DFT results

r2SCAN meta-GGA gives plutonium (Fddd) ((010) in-plane biaxial strain of +3.6%, no out-of-plane cell relaxation) a mean NN distance of 2.445 angstrom, a shortest Pu nearest-neighbour distance of 2.445 angstrom and a maximum first-shell bond length around plutonium of 2.445 angstrom. r2SCAN meta-GGA gives Cd2Sn2STe3 (P4/mmm) (on the lattice of Pb2Sn2STe3) a mean NN distance of 3.029 angstrom and an average nearest-neighbor distance at the 6-coordinate Cd site of 3.176 angstrom. r2SCAN meta-GGA predicts that orthorhombic TiNiSi (Pnma) (+2% uniaxial strain along [100], other dimensions held) has a mean NN distance of 2.395 angstrom, a shortest Si nearest-neighbour distance of 2.296 angstrom and a maximum first-shell bond length around silicon of 2.642 angstrom. HSE06 hybrid DFT predicts that ordered Sc0.5Ga2.5BN4 (P3m1) (using the ScAl5B2N8 cell parameters) has a mean NN distance of 1.771 angstrom and an average nearest-neighbor distance at the 4-coordinate Ga site of 1.879 angstrom. r2SCAN meta-GGA gives Zn2CdO3 (P3m1) ((10-10) in-plane biaxial strain of +2.25%, no out-of-plane cell relaxation) a mean NN distance of 2.040 angstrom, a shortest Cd nearest-neighbour distance of 2.184 angstrom and a maximum first-shell bond length around cadmium of 2.248 angstrom. r2SCAN meta-GGA gives Zn2LaGeC (Cmcm) ((001) in-plane biaxial strain of +1.6%, no out-of-plane cell relaxation) a mean NN distance of 2.261 angstrom, a shortest C nearest-neighbour distance of 1.976 angstrom and a maximum first-shell bond length around carbon of 1.976 angstrom. DFT (PBEsol) predicts that V2Ca2N3 (C2/m) (using the Ca2Fe2N3 cell parameters) has a mean NN distance of 1.990 angstrom and an average nearest-neighbor distance at the 4-coordinate V site of 1.906 angstrom. DFT (PBEsol) gives manganese hexafluorotitanate (Fm-3m) ((111) in-plane biaxial strain of -1.5%, no out-of-plane cell relaxation) a mean NN distance of 1.889 angstrom, a shortest Mn nearest-neighbour distance of 2.046 angstrom and a maximum first-shell bond length around manganese of 2.046 angstrom. HSE06+D3 predicts that hexabromodisilane (R-3) (using the SiI3 cell parameters) has a mean NN distance of 2.201 angstrom and an average first-shell bond length around the Br site of 2.201 angstrom. DFT (PBEsol) predicts that Ni3Mg5O8 (R-3m) (120° magnetic order) has a mean NN distance of 2.084 angstrom. HSE06 hybrid DFT gives PbSiN2 (I-42d) (using the CaSiN2 cell parameters) a mean NN distance of 1.904 angstrom and an average nearest-neighbor distance at the 4-coordinate Pb site of 2.529 angstrom. HSE06+D3 predicts that ordered Sn0.5Si0.5S0.5Se1.5 (P2_1/m) (using the SnGeSSe3 cell parameters) has a mean NN distance of 2.473 angstrom and an average nearest-neighbor distance at the 6-coordinate Si site of 2.465 angstrom. r2SCAN meta-GGA predicts that Al4CuTi2 (R-3m) (using the Pt2CuAl4 cell parameters) has a mean NN distance of 2.603 angstrom and an average nearest-neighbor distance at the 11-coordinate Ti site of 2.791 angstrom. HSE06 hybrid DFT gives LiNbO3-type zinc metatitanate (R3c) (+3.6% [0001] uniaxial strain, lateral dimensions fixed) a mean NN distance of 1.888 angstrom, a shortest Zn nearest-neighbour distance of 2.051 angstrom and a maximum first-shell bond length around zinc of 2.249 angstrom. r2SCAN meta-GGA predicts that HfGeO4 (Pmmn) (on the lattice of HfTiO4) has a mean NN distance of 1.954 angstrom and an average nearest-neighbor distance at the 4-coordinate Ge site of 1.924 angstrom. HSE06+D3 predicts that ZrPt2S6 (C2/m) (-1.5% uniaxial strain along [010], other dimensions held) has a mean NN distance of 2.395 angstrom, a shortest S nearest-neighbour distance of 2.345 angstrom and a maximum first-shell bond length around sulfur of 2.563 angstrom. DFT (PBEsol) predicts that PbTi3O (Cmcm) (using the Zr3PbO cell parameters) has a mean NN distance of 2.348 angstrom and an average nearest-neighbor distance at the 2-coordinate Ti site of 2.185 angstrom. r2SCAN meta-GGA predicts that CaGe4O9 (C2) ((010) in-plane biaxial strain of +1%, no out-of-plane cell relaxation) has a mean NN distance of 1.813 angstrom, a shortest O nearest-neighbour distance of 1.749 angstrom and a maximum first-shell bond length around oxygen of 1.930 angstrom. r2SCAN meta-GGA predicts that W2TiGe2 (P4/mbm) (using the TiTa2Ge2 cell parameters) has a mean NN distance of 2.613 angstrom and an average nearest-neighbor distance at the 6-coordinate W site of 2.666 angstrom. r2SCAN meta-GGA predicts that TiMn2S4 (Cm) ((001) in-plane biaxial strain of +1.6%, no out-of-plane cell relaxation) has a mean NN distance of 2.460 angstrom, a shortest S nearest-neighbour distance of 2.411 angstrom and a maximum first-shell bond length around sulfur of 2.684 angstrom. HSE06 hybrid DFT predicts that MgCaSrPAs (Cmc2_1) ((100) in-plane biaxial strain of +3.6%, no out-of-plane cell relaxation) has a mean NN distance of 2.803 angstrom, a shortest Mg nearest-neighbour distance of 2.581 angstrom and a maximum first-shell bond length around magnesium of 2.823 angstrom. r2SCAN meta-GGA gives pyrite-type lead dioxide (+3% [111] uniaxial strain, lateral dimensions fixed) a mean NN distance of 2.205 angstrom, a shortest Pb nearest-neighbour distance of 2.196 angstrom and a maximum first-shell bond length around lead of 2.250 angstrom. r2SCAN meta-GGA predicts that rock-salt cadmium selenide (sheared by +5.4% between the [110] and [001] axes) has a mean NN distance of 2.846 angstrom, a shortest Cd nearest-neighbour distance of 2.846 angstrom and a maximum first-shell bond length around cadmium of 2.846 angstrom. r2SCAN meta-GGA gives Mo2Ti2WC5 (R3m) ((0001) in-plane biaxial strain of -3.6%, no out-of-plane cell relaxation) a mean NN distance of 2.117 angstrom, a shortest W nearest-neighbour distance of 2.119 angstrom and a maximum first-shell bond length around tungsten of 2.138 angstrom.